First-principles data

monoclinic HfO2, Os substitutional on Hf (Os(Hf)), charge 0, spin 1, about C1 symmetry, nucleus: O with 1 Os at 1.94 Å and 2 Hf at 2.06 to 2.17 Å, 1.94 Å from the atom with the most spin | DD-PBE0 on HSE06 geometries | isotropic ¹⁷O hyperfine coupling a: -3.63 MHz | axial ¹⁷O hyperfine coupling b (A∥ = a + 2b): -5.27 MHz | quadrupole coupling eQVzz/h of ¹⁷O: -4.09 MHz | net spin on the atom (in its Voronoi cell): 0.114 electrons
wurtzite GaN, F–H defect pair (F(i)–H(i)), net spin 1 μB at charge +1 and 0 μB at charge 0, in a metastable form at charge 0 | DD-r2SCAN (remark: the same atoms are lower as another defect; such values missed their lab check) | effective phonon energy (charge +1, along the +1/0 configuration coordinate): 38 meV | relaxation energy (charge 0, from the geometry of charge +1): 2.16 eV | Huang Rhys factor (charge 0, from the geometry of charge +1): 43 | effective phonon energy (charge 0, along the +1/0 configuration coordinate): 49 meV | emission width at 0 K (electron capture at charge +1): 0.38 eV
aqueous-phase Si–O bond scission by HF + H3O⁺ in the SiO2 model cluster Si(OH)3-OSi(OH)2F, 3 further explicit waters, etchant at 1 mol/L, its parts already together, associative path | ωB97M-V/SMD//B3LYP-D4 (remark: this method missed its lab check; in ωB97M-V/SMD it lies below a neighboring minimum, so is no barrier from that side) | Gibbs energy of the second transition state relative to the separated reactants (H transfer, 25 °C): 41.5 kJ/mol | Gibbs energy of the third transition state relative to the separated reactants (Si-O breaks and H transfer, 25 °C): 42.2 kJ/mol
ligand-exchange pathway from AlH2(CH3) + BH3 to AlH3 + BH2CH3 in the gas phase | collision-limit rate theory on PW6B95-D3(BJ)//ωB97X-D3(BJ) (remark: not checked against measurements; no saddle was found, and the real rate may be far lower; the pair may be trapped as a complex) | log10 of an upper bound on the rate constant in cm³ molecule⁻¹ s⁻¹ (100 °C, high-pressure limit): -9.2 | log10 of an upper bound on the rate constant in cm³ molecule⁻¹ s⁻¹ (200 °C, high-pressure limit): -9.1 | log10 of an upper bound on the rate constant in cm³ molecule⁻¹ s⁻¹ (300 °C, high-pressure limit): -9.1 | log10 of an upper bound on the rate constant in cm³ molecule⁻¹ s⁻¹ (400 °C, high-pressure limit): -9.1
amorphous-phase Ga2O3, Ga atom (bonded to 4 O; 3.64 Å from the defect) at an O vacancy (charge 0; the missing O was bonded to 2 Ga; nearest metals Ga at 1.4 Å, Ga at 1.6 Å, Ga at 2.7 Å, Ga at 3.6 Å and Ga at 3.6 Å) | LAK on r2SCAN geometries (remark: such values missed their lab check; a learned potential made the glass) | quadrupole coupling C_Q of ⁷¹Ga: 20.5 MHz
the intermediate in the aqueous cleavage of the Si-O bond of Si(OSiH3)(OH)F-OSiH3 (a cluster model of SiO2) by HO2⁻ (keeping its O-O bond), 3 further explicit waters, etchant at 1 mol/L, associative path; at this point: adduct | ωB97M-V/SMD//B3LYP-D4 | Si-O Wiberg bond order (bond to the leaving group): 0.66 | intrinsic atomic orbital charge on the central Si: 1.89 e | intrinsic atomic orbital charge on the leaving O: -1.02 e
AlN(10-10) with each surface Al terminated by one F and each surface N by one H, etch step *AlF + *N + HF(g) + H2O(g) → *AlF-F + *N-H + H2O(g), where F is shared with Al (HF splitting its H-F bond over AlF and N, with H2O as the proton's relay), 0.93 nm² cell | r2SCAN+rVV10 | calculated gap of the thin slab with its surface states (before the step): 5.27 eV | calculated gap of the thin slab with its surface states (after the step, with any gaseous product gone): 5.25 eV
reaction Ru(EtCp)2* → Ru(cyclo[C(CHCH3)CHCHCHCH])(EtCp)* + H* on Al-terminated RuAl(100) precovered with 13.6 H per nm², 1.61 nm² cell | r2SCAN+rVV10//rev-vdW-DF2 (remark: the same calculation in rev-vdW-DF2 missed its lab check on clean surfaces' barriers; it binds differently on the clean surface) | energy of the transition state less that on the clean surface, both relative to the gas: -0.61 eV
aqueous [WCl(OH)5]²⁻ ion, octahedral, triplet | B3LYP-D4/C-PCM with 12 explicit outer waters | mean bond length from W to Cl: 2.569 Å | mean bond length from W to hydroxide: 2.046 Å | number of hydrogen bonds donated to the outer waters: 4 | number of hydrogen bonds accepted from the outer waters: 9
unsupported (001) nanosheet comprising 6 cationic layers of m-ZrO2 (P21/c), 2×1 cell, bare, doped with 2 In for Zr and 1 O vacancy per 54 Å² cell, dopants in the outermost cation layer | one-shot HSE06 on r2SCAN+rVV10 orbitals and geometries (remark: the same calculation in r2SCAN+rVV10 missed its lab check; the doped film is only metastable with the dopants in the middle) | segregation energy from the film's middle (negative if favorable): -0.820 eV per In
Sc in place of one Al atom in the top plane of the Al/Rh-terminated RhAl(110) surface | RPBE on rescaled rev-vdW-DF2 geometries (remark: the same calculation in rev-vdW-DF2 missed its lab check on pure metals) | substitution energy (Sc taken from solid Sc, Al returned to solid Al): -0.26 eV | segregation energy (from the like site 4.3 Å deep, negative if this site is favored): -0.49 eV
B1 MgO, F–vacancy defect pair (F(O)–V(Mg)), charge +1, spin 1, about Cs symmetry, nucleus: O with 6 Mg at 2.08 to 2.14 Å, 5.11 Å from the atom with the most spin, mean of 2 alike | PBEsol on HSE06 geometries (remark: HSE06, which gave the structure, may spread the hole too far) | isotropic ¹⁷O hyperfine coupling a: -0.56 MHz | axial ¹⁷O hyperfine coupling b (A∥ = a + 2b): -2.75 MHz | quadrupole coupling eQVzz/h of ¹⁷O: -0.58 MHz | net spin on the atom (in its Voronoi cell): 0.038 electrons
bare TiO2 rutile (110) surface, Cl atom (in Cl3Si; bonded to Si, and to Ti of the surface; Cl-Si 2.11 Å, Cl-surface Ti 2.67 Å) of the adsorbed product of the step Si2Cl6 → SiCl3* + SiCl3* (SiCl3 = trichlorosilyl), coverage 0.87 per nm² | r2SCAN ΔSCF on r2SCAN+rVV10 geometries (remark: its lab check passed, but had no case like this; the product may have lower forms) | core-level Cl 2p3/2 binding energy (from the vacuum level of the adsorbate-free surface, calibrated to one measured line): 205.62 eV
gaseous Hf(SiH3)(NMe2)3, name: tris(dimethylamido)(silyl)hafnium | ωB97M-V//ωB97X-D3(BJ) (remark: not checked against measurements) | vertical ionization energy: 8.22 eV | adiabatic ionization energy: 7.54 eV
SiO2(101) (α-cristobalite, 4.9 single silanols/nm²), band of the O-H stretch of OH bonded to Hf (one mode per cell) at the reacting site after the step Hf-O-H* + Zr(NMe2)4 → Hf-O-Zr(NMe2)3* + HNMe2 (earlier: HfCl4 binds at O-H and loses Cl as HCl, then H2O replaces the grafted group's Cl with OH, releasing HCl (three times)), 1.6 nm² cell | r2SCAN+rVV10 (remark: such values missed their lab check in r2SCAN+rVV10; the product may have lower forms) | harmonic wavenumber: 3864 cm-1 | anharmonic wavenumber (Morse estimate): 3678 cm-1 | harmonic wavenumber with D in place of H: 2815 cm-1
single Fe adatom at a densely packed step edge of Rh(100) | PBEsol | distance to the nearest Rh atom (at the step's foot): 2.42 Å | Bader charge (at the step's foot): 0.52 e | magnitude of its Hirshfeld spin moment (at the step's foot): 3.24 μB
4H-SiC, vacancy–F defect pair (V(Si)–F(i)), on the hexagonal site of Si, net spin 1 μB at charge 0 and 2 μB at charge -1 | r2SCAN (remark: the spin is unsure; may be a broken-symmetry spin state) | mass-weighted displacement ΔQ between the charge states (0/-1): 0.62 amu^½ Å | largest displacement of an atom between the charge states (0/-1): 0.06 Å
a regular Ge-Ge bond near the interface of GeO2 on Ge(001) (model 2), 0.0 Å into the Ge from interface 1, total charge +1, reaction: Ge-H-Ge → Ge-Ge + H on a nearby anion | HSE06 + transition-state theory with a kT/h prefactor (remark: one path at one site in one model; the products have a lower arrangement; not checked against measurements) | log10 of the zero-point-corrected reverse rate per second (at 125 °C): -12.3 | log10 of the zero-point-corrected reverse rate per second (at 400 °C): -1.8
HF-mediated Si–O bond scission in the SiO2 model cluster SiF3-OSiH3 in water, 6 further explicit waters, etchant at 1 mol/L, associative path | ωB97M-V/SMD//B3LYP-D4 (remark: this method missed its lab check) | Gibbs energy of the reactant complex relative to the separated reactants (25 °C): 26.9 kJ/mol | Gibbs energy of the first intermediate relative to the separated reactants (adduct, 25 °C): -12.3 kJ/mol | Gibbs energy of the second transition state relative to the separated reactants (Si-O forms, 25 °C): 12.5 kJ/mol | Gibbs energy of the second intermediate relative to the separated reactants (adduct, 25 °C): -4.8 kJ/mol | Gibbs energy of the third intermediate relative to the separated reactants (adduct, 25 °C): -11.9 kJ/mol | Gibbs energy of the fourth transition state relative to the separated reactants (Si-O breaks and H transfer, 25 °C): 11.7 kJ/mol
amorphous InGaZnO_x (In/Ga/Zn molar ratio 1/3/6), O atom (bonded to 1 Ga and 2 Zn at 1.83 to 1.97 Å) (the lower in coupling of 2 such), defect-free, quenched sample 8 | LAK on r2SCAN geometries (remark: such values missed their lab check; a learned potential made the glass) | quadrupole coupling C_Q of ¹⁷O: 3.88 MHz
post-reactive complex in the gas-phase reaction of GaF2I with HI to give GaFI2 and HF, singlet | PBE0-D3(BJ)//ωB97X-D3(BJ) (remark: not checked against measurements) | enthalpy at 298 K relative to the separated reactants: -79.6 kJ/mol
amorphous In-Ga-Zn oxide (In:Ga:Zn = 1:4:1), O atom (bonded to 3 Ga; 2.82 Å from the defect) at an O vacancy holding one H (charge +1; as H on metal; the missing O was bonded to 1 In and 2 Ga; nearest metals Ga at 2.0 Å, In at 2.1 Å, Ga at 2.2 Å, Ga at 3.1 Å and In at 3.6 Å) | HSE06 on r2SCAN geometries (remark: such values missed their lab check; a learned potential made the glass) | quadrupole coupling C_Q of ¹⁷O: 4.72 MHz
oxygen vacancy (V_O) in amorphous indium hafnium oxide with In:Hf = 5:1, mean over sites | r2SCAN (remark: a learned potential made the glass; not checked against measurements; the RPA puts such levels lower in energy; leaves out sites that trap nothing, so probably too deep for the whole film; some of its traps are shallow in r2SCAN, and may ionise in a larger cell) | transition level below conduction band (+2/0): -0.59 eV | transition level below conduction band (+2/0, after any downhill hop at each charge): -0.74 eV | transition level below conduction band (+2/0, with both charges kept at one site): -0.22 eV
the gas-phase ligand exchange GeH4 + SiH2I2 → GeH3I + SiH3I | transition-state theory with Eckart tunneling on PBE0-D3(BJ)//ωB97X-D3(BJ) (remark: not checked against measurements) | log10 of the rate constant in cm³ molecule⁻¹ s⁻¹ (100 °C, high-pressure limit): -35.6 | log10 of the rate constant in cm³ molecule⁻¹ s⁻¹ (200 °C, high-pressure limit): -30.7 | log10 of the rate constant in cm³ molecule⁻¹ s⁻¹ (300 °C, high-pressure limit): -27.6 | log10 of the rate constant in cm³ molecule⁻¹ s⁻¹ (400 °C, high-pressure limit): -25.3
atomic B adsorbed on Ru(0001) precovered with 23.9 B per nm², 1.59 nm² cell | rev-vdW-DF2 (remark: the search may have missed a lower arrangement of the layer) | net Bader charge on the adsorbate: -0.04 e | work function change on adsorption: -0.05 eV | highest harmonic wavenumber of the adsorbate: 757 cm-1
antipolar orthorhombic (Pbca) ZrO2 with N on 3.12% of the anion sites and Cl on 3.12% of the anion sites, stress-free, Zr32O60N2Cl2 cell | r2SCAN (remark: not checked against measurements) | energy relative to the polar Pca21 phase: -10.3 meV per formula unit
SiCO glass without hydrogen (carbon content 9 at.%, represented by Si42C10O64), reaction Si-O + H2S → Si-SH + H-O of one molecule with one Si-O bond, at one 1.66 Å bond picked as typical, with the attacked Si bonded to 3 O and 1 C, and the leaving O to 2 Si at an angle of 129° to the bond | PBE0-D3(BJ) on r2SCAN+rVV10 geometries (remark: barely checked against measurements; the glass is a bond-switching model; probably about 0.2 eV too low, to judge by coupled cluster on molecules; a higher saddle may lie on the way) | transition-state energy (relative to the free gas and the empty glass): 2.16 eV | activation barrier (from the molecule's lowest state beside the bond): 2.64 eV
wurtzite polymorph of Zn0.67Mg0.33O with S substituting for 8.33 of every 100 anions, stress-free, one quasi-random Zn32Mg16O44S4 cell | LDA (remark: the same calculation in r2SCAN+rVV10 missed its lab check) | optical permittivity perpendicular to c: 4.22 | optical permittivity along c: 4.35
diamond cubic Si (space group Fd-3m, cubic), Ge–Te defect pair (Ge(Si)–Te(Si)), net spin 0 μB at charge +2 and 1 μB at charge +1 | DD-r2SCAN | mass-weighted displacement ΔQ between the charge states (+2/+1): 0.47 amu^½ Å | largest displacement of an atom between the charge states (+2/+1): 0.03 Å
an extra F atom in amorphous Al60Ti40, in one cell, at the most stable site, with nearby atoms Ti 2.00, Ti 2.03, Ti 2.06, Ti 2.08 Å away | r2SCAN (remark: a learned potential made the glass) | Bader charge of F: -0.87 e | rough partial volume of F: 7.9 Å³ | change in the cell's magnetic moment on adding F: 0.03 μB | largest displacement of a host atom (one of Ti): 0.53 Å
sixfold-coordinated site on the α-AlF3 (01-12) surface, reaction Al(py)* + pyridine(g) → Al(py)2* (py = pyridine) at a top Al atom (originally bonded to 6 F), 1.92 nm² cell | HSE06-D3(BJ)//r2SCAN+rVV10 (remark: not checked against measurements; a state may be metastable) | reaction energy of the ligand's uptake: -0.45 eV
amorphous oxide of In and Zn in the atomic ratio 5:1, O atom (bonded to 4 In at 2.14 to 2.29 Å), defect-free, quenched sample 7 | r2SCAN with semicore states (remark: such values missed their lab check; a learned potential made the glass) | quadrupole coupling C_Q of ¹⁷O: -1.07 MHz